Calculated properties

DD-PBE0 on HSE06 geometries predicts that O on C's site next to Si on C's site in 4H-SiC in P63mc (4H polytype, charge +1, spin 1/2, on the hexagonal site of C and the quasi-cubic site of C, about Cs symmetry, nucleus: Si with 3 C at 1.87 Å, with the most spin) (remark: this charge is never the stable one; the isotropic part lacks core polarization) has an isotropic HFCC of ²⁹Si of -360 MHz and a ²⁹Si dipolar hyperfine coupling T (A∥ = a_iso + 2T) of -62.4 MHz.